Computed values

Calculations on SrZn2As2 (Pnma) with r2SCAN yield a shortest Zn–As distance of 2.47 angstrom and a shortest Sr–As distance of 3.19 angstrom. Calculations on Fe1 O4 P1 (No. 186) with r²SCAN+U yield a shortest P–O distance of 1.52 angstrom and a shortest Fe–O distance of 1.85 angstrom. Calculations on Ca7 Mg6 Si14 (No. 191) with r2SCAN yield a nearest-neighbour spacing d(Si–Si) of 2.26 angstrom, a shortest Mg–Si distance of 2.67 angstrom and a shortest Ca–Si distance of 3.12 angstrom. Calculations on ordered CaTe0.5Se0.5 (No. 166) with r²SCAN+rVV10 yield a shortest Ca–Se distance of 3.00 angstrom and a shortest Ca–Te distance of 3.13 angstrom. Calculations on K1 Nb1 O6 Y2 (No. 12) with r2SCAN yield a shortest Nb–O distance of 1.84 angstrom, a shortest Y–O distance of 2.22 angstrom and a shortest K–O distance of 2.56 angstrom. Calculations on Ca2 Ga1 Ir2 Zn3 (No. 8) with r2SCAN yield a shortest Ir–Ga distance of 2.51 angstrom, a shortest Ir–Zn distance of 2.53 angstrom and a shortest Ca–Ir distance of 2.92 angstrom. Calculations on Mg2Au4Sn (C2/m) with r2SCAN yield a shortest Mg–Au distance of 2.78 angstrom, a nearest-neighbour spacing d(Au–Au) of 2.84 angstrom and a shortest Au–Sn distance of 2.90 angstrom. Calculations on Nb1 Rh5 Zn2 (No. 139) with r2SCAN yield a shortest Rh–Zn distance of 2.61 angstrom, a shortest Nb–Rh distance of 2.70 angstrom and a nearest-neighbour spacing d(Rh–Rh) of 2.70 angstrom. Calculations on Ag1 Bi1 O7 P2 (No. 14) with r2SCAN yield a shortest P–O distance of 1.51 angstrom, a shortest Bi–O distance of 2.23 angstrom and a shortest Ag–O distance of 2.33 angstrom. Calculations on Au5 Cu1 (No. 65) with r2SCAN yield a nearest-neighbour spacing d(Au–Au) of 2.82 angstrom and a shortest Cu–Au distance of 2.83 angstrom. With r2SCAN, we obtain for Hf1 Ir1 Ru1 Zn1 (No. 47) a shortest Hf–Ru distance of 2.70 angstrom and a shortest Ir–Zn distance of 2.70 angstrom. Calculations on FrBi(SO4)2 (R-3) with r2SCAN yield a shortest S–O distance of 1.45 angstrom, a shortest Bi–O distance of 2.36 angstrom and a shortest Fr–O distance of 3.21 angstrom.